DFT results

When rhombohedral Mg2BN2Br (R-3m) is calculated with r²SCAN, the incompressibility is 79 GPa.